DFT results

diamond cubic Si (Fd$\bar{3}$m, cubic), Au–Se defect pair (Au$_{\mathrm{Si}}$–Se$_{\mathrm{Si}}$), charge +2, spin 1/2, about Cs symmetry, nucleus: Au with 3 Si at 2.41 to 2.43 Å and 1 Se at 2.71 Å, part of the defect, 2.41 Å from the atom with the most spin
functional: r²SCAN on HSE06 geometries
remark: transition-metal guests' couplings missed their lab check
¹⁹⁷Au isotropic hyperfine coupling constant: -50.8 MHz
b(¹⁹⁷Au) (A$_∥$ = A$_{iso}$ + 2b): 17.2 MHz